Simulation summary

We ran HSE06, intrinsic part, bands filled at 300 K on SnZn2GeAs4 (I-4, No. 82) and found that its HSE06 SHC is 0 ħ/e S/cm and its collinear spin Hall conductivity from HSE06 with spins parallel to the spin current is 0 ħ/e S/cm.

We ran HSE06, intrinsic part, bands filled at 300 K on Ta6RhAu (Pm-3) and found that its HSE06 SHC is -279 ħ/e S/cm and its collinear spin Hall conductivity from HSE06 with spins parallel to the spin current is 46 ħ/e S/cm.

We ran HSE06, intrinsic part, bands filled at 300 K on Bi2AsSe (R-3m, No. 166) and found that its HSE06 SHC is 257 ħ/e S/cm and its collinear spin Hall conductivity from HSE06 with spins parallel to the spin current is 46 ħ/e S/cm.

We ran HSE06, intrinsic part, bands filled at 300 K on CdBi2 (P-3m1) and found that its HSE06 SHC is 930 ħ/e S/cm and its collinear spin Hall conductivity from HSE06 with spins parallel to the spin current is 272 ħ/e S/cm.

We ran HSE06, intrinsic part, bands filled at 300 K on PdIrB (Fdd2, No. 43) and found that its HSE06 SHC is 266 ħ/e S/cm and its collinear spin Hall conductivity from HSE06 with spins parallel to the spin current is 212 ħ/e S/cm.

We ran HSE06, intrinsic part, bands filled at 300 K on Ta2BC (Cmcm) and found that its HSE06 SHC is -607 ħ/e S/cm and its collinear spin Hall conductivity from HSE06 with spins parallel to the spin current is 487 ħ/e S/cm.

We ran HSE06, intrinsic part, bands filled at 300 K on NaZnSb (P4/nmm) and found that its HSE06 SHC is 3 ħ/e S/cm and its collinear spin Hall conductivity from HSE06 with spins parallel to the spin current is 20 ħ/e S/cm.

We ran HSE06, intrinsic part, bands filled at 300 K on Pt4Pd (Immm, No. 71) (remark: without its moments) and found that its HSE06 SHC is 1982 ħ/e S/cm and its collinear spin Hall conductivity from HSE06 with spins parallel to the spin current is 608 ħ/e S/cm.

We ran HSE06, intrinsic part, bands filled at 300 K on InRh3Sc2 (P-3m1, No. 164) and found that its HSE06 SHC is -215 ħ/e S/cm and its collinear spin Hall conductivity from HSE06 with spins parallel to the spin current is 5 ħ/e S/cm.

When SbTeSe (C2/m, No. 12) is calculated with HSE06, intrinsic part, bands filled at 300 K, the HSE06 SHC is -4 ħ/e S/cm and the collinear spin Hall conductivity from HSE06 with spins parallel to the spin current is 6 ħ/e S/cm.

We ran HSE06, intrinsic part, bands filled at 300 K on AgPtK (Imma, No. 74) and found that its HSE06 SHC is 30 ħ/e S/cm and its collinear spin Hall conductivity from HSE06 with spins parallel to the spin current is 18 ħ/e S/cm.

When Ta4ScC4 (I4/m, No. 87) is calculated with HSE06, intrinsic part, bands filled at 300 K, the HSE06 SHC is -589 ħ/e S/cm and the collinear spin Hall conductivity from HSE06 with spins parallel to the spin current is 319 ħ/e S/cm.

We ran HSE06, intrinsic part, bands filled at 300 K on RhLiTe2 (P-3m1, No. 164) and found that its HSE06 SHC is 16 ħ/e S/cm and its collinear spin Hall conductivity from HSE06 with spins parallel to the spin current is 22 ħ/e S/cm.

We ran HSE06, intrinsic part, bands filled at 300 K on Zn2PtCa (Pnma, No. 62) and found that its HSE06 SHC is 226 ħ/e S/cm and its collinear spin Hall conductivity from HSE06 with spins parallel to the spin current is 237 ħ/e S/cm.

When Hf2Bi (C2/m) is calculated with HSE06, intrinsic part, bands filled at 300 K, the HSE06 SHC is -387 ħ/e S/cm and the collinear spin Hall conductivity from HSE06 with spins parallel to the spin current is 363 ħ/e S/cm.

We ran HSE06, intrinsic part, bands filled at 300 K on Hf2ScSb (Cmcm, No. 63) and found that its HSE06 SHC is -78 ħ/e S/cm and its collinear spin Hall conductivity from HSE06 with spins parallel to the spin current is 105 ħ/e S/cm.